Computed values

B$_3$NP$_2$ [P3m1] was studied in PBEsol, where its electron band mass equals 0.41 mₑ.